{"formula": "reaction Ti(N(CH3)2)2Cl2* → Ti(N(CH3)2)2Cl* + Cl* on Si-terminated C54-TiSi2(111) precovered with 17.6 Ti per nm²", "case": "supercell area of 1.36 nm²", "xc": "harmonic transition-state theory on RPBE//rev-vdW-DF2", "remark": "the program warned about an electronic state; may be too fast, as any rise to the separated fragments isn't counted", "reactive sticking coefficient at 300 °C (log10)": 0.0}
{"formula": "formation of Ir(CH2CHCH2)(CO)2* and CO* from Ir(CH2CHCH2)(CO)3* on iridium (111) precovered with NH at an areal density of 5.6 × 10¹⁴ cm⁻²", "case": "supercell area of 1.61 nm²", "xc": "harmonic transition-state theory on RPBE//rev-vdW-DF2", "remark": "the layer has a lower arrangement that the search missed; the layer rearranges into a higher form than its reference, and a lower one may exist; the search may have missed a lower arrangement of the layer; may be too fast, as any rise to the separated fragments isn't counted", "log10 of the reactive uptake coefficient at 300 °C, excluding site blocking by the layer": -4.4}
{"formula": "dissociation of adsorbed CH3CH2I into adsorbed C2H5 and I on CO-precovered Ru(0001) (9.8 CO per nm²)", "case": "supercell area of 1.02 nm²", "xc": "harmonic transition-state theory on optB88-vdW//rev-vdW-DF2", "remark": "the same calculation in rev-vdW-DF2 missed its lab check on clean surfaces' barriers; any barrier to entering the layer is left out", "log10 of the reactive uptake coefficient at 300 °C, excluding site blocking by the layer": 0.0}
{"formula": "dissociation of adsorbed CH3CH(CH3)OH into adsorbed CH3CH(CH2)OH and H on CH2CHCH2-precovered Mo(110) (2.7 CH2CHCH2 per nm²)", "case": "supercell area of 1.12 nm²", "xc": "harmonic transition-state theory on r²SCAN+rVV10//rev-vdW-DF2", "remark": "the same calculation in rev-vdW-DF2 missed its lab check on clean surfaces' barriers; any barrier to entering the layer is left out; may be too fast, as any rise to the separated fragments isn't counted", "log10 of the reactive uptake coefficient at 300 °C, excluding site blocking by the layer": -5.7}
{"formula": "reaction Pt(CH3)3(Cp)* → Pt(CH2)(CH3)2(Cp)* + H* on Si-terminated PtSi(011) (axes b < a < c) precovered with 3.8 CH3 per nm²", "case": "supercell area of 1.58 nm²", "xc": "harmonic transition-state theory on RPBE//rev-vdW-DF2", "remark": "may be too fast, as any rise to the separated fragments isn't counted", "log10 of the reactive uptake coefficient at 300 °C, excluding site blocking by the layer": -22.3}
{"formula": "CH3CH(CH3)OH* decomposition to CH3CH(CH3)O* + H* over Rh(111) in the presence of coadsorbed ethylcyclopentadienyl (EtCp) at 1.9 nm⁻²", "case": "supercell area of 1.57 nm²", "xc": "harmonic transition-state theory on r²SCAN+rVV10//rev-vdW-DF2", "remark": "the same calculation in rev-vdW-DF2 missed its lab check on clean surfaces' barriers; any barrier to entering the layer is left out; the slab's lower magnetic state isn't used; may be too fast, as any rise to the separated fragments isn't counted", "log10 of the reactive uptake coefficient at 300 °C, excluding site blocking by the layer": -1.4}
{"formula": "reaction Al(CH3CH(CH2)CH3)3* → Al(CH3CH(CH2)CH3)2* + CH3CH(CH2)CH3* on Al/Ni-terminated NiAl(110) precovered with 1.8 CH2CHCH2 per nm²", "case": "supercell area of 1.64 nm²", "xc": "harmonic transition-state theory on r²SCAN+rVV10//rev-vdW-DF2", "remark": "the same calculation in rev-vdW-DF2 missed its lab check on clean surfaces' barriers; the barrier may be too high, as the path starts above the reactants' lowest state; the saddle has no imaginary mode on a rigid slab; the layer rearranges into a higher form than its reference, and a lower one may exist; any barrier to entering the layer is left out; may be too fast, as any rise to the separated fragments isn't counted", "log10 of the reactive uptake coefficient at 300 °C, excluding site blocking by the layer": 0.0}
{"formula": "the reaction Al(C2H5)3* → Al(C2H5)2* + C2H5* on Al/Sc-terminated Al3Sc(111) precovered with 5.2 C2H5 per nm²", "case": "1.16 nm² cell", "xc": "harmonic transition-state theory on RPBE//rev-vdW-DF2", "remark": "the layer rearranges into a higher form than its reference, and a lower one may exist; may be too fast, as any rise to the separated fragments isn't counted", "log10 of the reactive uptake coefficient at 300 °C, excluding site blocking by the layer": -43.3}
{"formula": "reaction AlH3(N(CH3)3)* → AlH2(N(CH3)3)* + H* on Al-terminated Al3Ti(110) precovered with 15.0 F per nm²", "case": "supercell area of 1.4 nm²", "xc": "harmonic transition-state theory on r²SCAN+rVV10//rev-vdW-DF2", "remark": "the same calculation in rev-vdW-DF2 missed its lab check on clean surfaces' barriers; the layer has a lower arrangement that the search missed; the barrier may be far too high, as the path may not begin at the reactant's lowest pose; the surface itself rearranges; counts from the reactant's rearranged layer; the top may be too high, as its layer is in a higher form than the reactant's; may include a further rebuilding of the surface; any barrier to entering the layer is left out; may be too fast, as any rise to the separated fragments isn't counted", "log10 of the reactive uptake coefficient at 300 °C, excluding site blocking by the layer": -7.9}
{"formula": "reaction Al(iPr-amd)(CH3)2* → Al(CH3)2* + iPr-amd* on Cu(111)", "case": "iPr-amd: N,N'-diisopropylacetamidinate", "xc": "harmonic transition-state theory on r²SCAN+rVV10//rev-vdW-DF2", "remark": "the same calculation in rev-vdW-DF2 missed its lab check on barriers", "reactive sticking coefficient at 300 °C (log10)": -2.4}
{"formula": "F transfer to the surface (MoF6* → MoF5* + F*) on the Si-terminated Mo3Si(110) slab with a preadsorbed H layer of 14.8 atoms nm⁻²", "case": "supercell area of 1.35 nm²", "xc": "harmonic transition-state theory on optB88-vdW//rev-vdW-DF2", "remark": "the same calculation in rev-vdW-DF2 missed its lab check on clean surfaces' barriers; any barrier to entering the layer is left out; may be too fast, as any rise to the separated fragments isn't counted", "log10 of the reactive uptake coefficient at 300 °C, excluding site blocking by the layer": 0.0}
{"formula": "surface reaction SiHCl3* → SiCl3* + H* over NiSi(111) (Ni/Si termination) at an acac coverage of 1.9 per nm²", "case": "1.54 nm² cell, acac: acetylacetonate", "xc": "harmonic transition-state theory on RPBE//rev-vdW-DF2", "remark": "may be too fast, as any rise to the separated fragments isn't counted", "log10 of the reactive uptake coefficient at 300 °C, excluding site blocking by the layer": -15.3}
{"formula": "reaction AlH3(N(CH3)3)* → AlH3* + N(CH3)3* on Al-terminated RuAl(100) precovered with 13.0 F per nm²", "case": "supercell area of 1.07 nm²", "xc": "harmonic transition-state theory on RPBE//rev-vdW-DF2", "remark": "the surface itself rearranges; the layer rearranges into a higher form than its reference, and a lower one may exist; only an estimate, as no saddle converged; may be too fast, as any rise to the separated fragments isn't counted", "log10 of the reactive uptake coefficient at 300 °C, excluding site blocking by the layer": -11.0}
{"formula": "reaction TiCpCl3* → TiCl3* + (Cp)* on Al-terminated γ-TiAl(110) precovered with 7.3 Cl per nm²", "case": "supercell area of 1.37 nm²", "xc": "harmonic transition-state theory on RPBE//rev-vdW-DF2", "remark": "the surface itself rearranges; the program warned about an electronic state; counts from the reactant's rearranged layer; the search may have missed a lower arrangement of the layer; may include a further rebuilding of the surface; the layer is metastable; a lower path may have been missed; only an estimate, as no saddle converged; may be too fast, as any rise to the separated fragments isn't counted", "log10 of the reactive uptake coefficient at 300 °C, excluding site blocking by the layer": -31.7}
{"formula": "F loss from adsorbed IrF6 to give IrF5* and F* on the Al/Ir termination of IrAl(110) after preadsorption of 7.8 H atoms nm⁻²", "case": "supercell area of 1.02 nm²", "xc": "harmonic transition-state theory on optB88-vdW//rev-vdW-DF2", "remark": "the same calculation in rev-vdW-DF2 missed its lab check on clean surfaces' barriers; the layer rearranges into a higher form than its reference, and a lower one may exist; may be too fast, as any rise to the separated fragments isn't counted", "log10 of the reactive uptake coefficient at 300 °C, excluding site blocking by the layer": 0.0}
{"formula": "SiH2Cl2* → SiHCl2* + H* on Cl-precovered, Si-terminated tetragonal WSi2(112) (8.0 Cl/nm²)", "case": "supercell area of 1.24 nm²", "xc": "harmonic transition-state theory on rev-vdW-DF2", "remark": "this method missed its lab check on clean surfaces' barriers; the layer has a lower arrangement that the search missed; the surface itself rearranges; counts from the reactant's rearranged layer; the top may be too high, as its layer is in a higher form than the reactant's; may include a further rebuilding of the surface", "log10 of the reactive uptake coefficient at 300 °C, excluding site blocking by the layer": -20.1}
{"formula": "reaction Cu(dmap)2* → Cu(CH3N(CH3)CH2CH(CH2)O)(dmap)* + H* on Al-terminated θ-CuAl2(001) precovered with 21.9 Cu per nm²", "case": "1.83 nm² cell, dmap: 1-dimethylamino-2-propoxide", "xc": "harmonic transition-state theory on RPBE//rev-vdW-DF2", "remark": "the layer has a lower arrangement that the search missed; the surface itself rearranges; the layer is metastable; may be too fast, as any rise to the separated fragments isn't counted", "reactive sticking coefficient at 300 °C (log10)": -6.9}
{"formula": "SiH3N(CH3)2* → SiH2N(CH3)2* + H* on I-precovered, Si-terminated tetragonal MoSi2(112) (5.6 I/nm²)", "case": "supercell area of 1.24 nm²", "xc": "harmonic transition-state theory on r²SCAN+rVV10//rev-vdW-DF2", "remark": "the same calculation in rev-vdW-DF2 missed its lab check on clean surfaces' barriers; the surface itself rearranges; the layer rearranges into a higher form than its reference, and a lower one may exist; the search may have missed a lower arrangement of the layer; any barrier to entering the layer is left out; may be too fast, as any rise to the separated fragments isn't counted", "log10 of the reactive uptake coefficient at 300 °C, excluding site blocking by the layer": -7.4}
{"formula": "SiH2Cl2* → SiHCl2* + H* over RuSi(110) in the CsCl structure type, Ru/Si-terminated, carrying 16.5 Ru/nm²", "case": "supercell area of 0.97 nm²", "xc": "harmonic transition-state theory on r²SCAN+rVV10//rev-vdW-DF2", "remark": "the same calculation in rev-vdW-DF2 missed its lab check on clean surfaces' barriers; the surface itself rearranges; the program warned about an electronic state; no saddle was found on the path; further bonds break past the saddle", "reactive sticking coefficient at 300 °C (log10)": 0.0}
{"formula": "the reaction Al(C2H5)3* → Al(C2H5)2* + C2H5* on Al-terminated Al3Ta(110) precovered with 7.2 CH3 per nm²", "case": "1.4 nm² cell", "xc": "harmonic transition-state theory on optB88-vdW//rev-vdW-DF2", "remark": "the same calculation in rev-vdW-DF2 missed its lab check on clean surfaces' barriers; the layer has a lower arrangement that the search missed; only an estimate, as no saddle converged; may be too fast, as any rise to the separated fragments isn't counted", "log10 of the reactive uptake coefficient at 300 °C, excluding site blocking by the layer": -16.7}
{"formula": "surface reaction SiH2I2* → SiH2I* + I* over MnP-structured RhSi(011), Si-terminated, axes b < a < c, with a preadsorbed Cl density of 8.8 per nm²", "case": "supercell area of 1.58 nm²", "xc": "harmonic transition-state theory on RPBE//rev-vdW-DF2", "remark": "a lower path may have been missed; any barrier to entering the layer is left out", "log10 of the reactive uptake coefficient at 300 °C, excluding site blocking by the layer": -26.6}
{"formula": "fragmentation of surface-bound Co(CO)3(NO) into Co(CO)3 and NO adsorbates on Si-terminated CoSi2(111) after preadsorption of 8.1 × 10¹⁴ H atoms/cm²", "case": "supercell area of 1.12 nm²", "xc": "harmonic transition-state theory on r²SCAN+rVV10//rev-vdW-DF2", "remark": "the same calculation in rev-vdW-DF2 missed its lab check on clean surfaces' barriers; counts from the reactant's rearranged layer; the top may be too high, as its layer is in a higher form than the reactant's; any barrier to entering the layer is left out; DFT didn't follow the whole path; may be too fast, as any rise to the separated fragments isn't counted", "log10 of the reactive uptake coefficient at 300 °C, excluding site blocking by the layer": -2.7}
{"formula": "reaction NiCp(NO)* → Ni(NO)* + (Cp)* on Ni-terminated δ-Ni2Si(100) (axes b < a < c) precovered with 7.6 H per nm²", "case": "supercell area of 1.05 nm²", "xc": "harmonic transition-state theory on r²SCAN+rVV10//rev-vdW-DF2", "remark": "the same calculation in rev-vdW-DF2 missed its lab check on clean surfaces' barriers; the barrier may be too high, as the path starts above the reactants' lowest state; the layer rearranges into a higher form than its reference, and a lower one may exist; may be too fast, as any rise to the separated fragments isn't counted", "log10 of the reactive uptake coefficient at 300 °C, excluding site blocking by the layer": 0.0}
{"formula": "H transfer to the surface (SiHCl3* → SiCl3* + H*) on the Si-terminated TaSi2(10-12) slab with a preadsorbed Br layer of 7.9 atoms nm⁻²", "case": "supercell area of 1.53 nm²", "xc": "harmonic transition-state theory on rev-vdW-DF2", "remark": "this method missed its lab check on clean surfaces' barriers; the layer has a lower arrangement that the search missed; the barrier may be too high, as the path starts above the reactants' lowest state; the surface itself rearranges; the layer rearranges into a higher form than its reference, and a lower one may exist; may include a further rebuilding of the surface; may be too fast, as any rise to the separated fragments isn't counted", "log10 of the reactive uptake coefficient at 300 °C, excluding site blocking by the layer": -19.3}